Simulation summary

formula  case  functional  remark  interface N replacement energy vs. the stoichiometric interface and N2 and O2 at 0 K (uncorrected) [eV per N replaced]
hexagonal wurtzite Al0.67Sc0.33N(0001) slab between the Ti-terminated (111) surfaces of two TiN electrodes shorted together  8 cation planes thick, ordered alloy with zigzag chains of the rarer cation, rock-salt TiN strained to fit the film, abrupt single-domain model, with 1/3 N removed and 1/3 O added for each outermost cation at its top interface, polarized away from the top interface  PBEsol on r2SCAN+rVV10 geometries  not checked against measurements; the electrode is strained by up to 5.6%; includes any change in the interface's reconstruction  -1.93